Compound  Space group  System  Method  E_f [eV per atom]  observed
Cs₃Cu₃Sb₂  P3̄m1, trigonal  -  HSEsol  -0.27  -
RbCu₂F₆  I4₁/amd, tetragonal  -  r2SCAN+rVV10  -2.14  -
ScAlAc₂O₆  Fm3̄m, cubic  -  GGA-PBE  -3.35  -
La₂Mn₇O₁₀  P1̄, triclinic  -  r2SCAN+U  -2.33  -
TiCoAuZn  P4/nmm, tetragonal  -  r²SCAN  -0.36  -
Sr2CaN6  C2/m  -  GGA-PBE  -0.47  -
TlSc₂F₇  C2/m, monoclinic  -  r2SCAN+rVV10  -3.80  -
Cs3Ba2As2I  P4/nmm  -  GGA-PBE  -0.94  -
Zn₂Ni₃O₆  C2/m, monoclinic  -  r2SCAN+rVV10  -1.27  -
YZnAl  Imma  -  r²SCAN  -0.48  -
Tl₄WO₅  I4̄, tetragonal  -  r²SCAN  -1.41  -
ZrF4  I41/amd  no spin  r²SCAN  -4.00  ZrF4 (monoclinic, C2/c): formation enthalpy = -1911.3 kJ/mol (298 K)
β-NaC₂N₃  -  -  r2SCAN+rVV10  -0.11  -
Mn₃Rh₄Sb₃  Imm2, orthorhombic  -  r2SCAN+rVV10  -0.51  -
TbInF₆  Fm3̄m, cubic  -  r²SCAN  -3.60  -
Sc2NiB2  Pmmm  -  GGA-PBE  -0.64  -
ZrMnFePd₅  I4mm, tetragonal  -  r²SCAN  -0.54  -
TiNbS2  P-3m1  -  GGA-PBE  -1.22  -
K₃Bi₃O₈  P3̄, trigonal  -  r2SCAN+D3  -1.25  -
Ac₂Cu₂O₅  P4/mbm, tetragonal  -  r²SCAN  -2.39  -
Ru₂P₂O₇  P3̄1m, trigonal  -  r²SCAN  -1.47  -
Li₃MnSb₂  P4̄m2, tetragonal  -  r²SCAN  -0.53  -
Cs2LiAlF6  P-3m1  -  GGA-PBE  -3.18  -
Fe₂CoB  I4̄, tetragonal  -  GGA-PBE  -0.21  -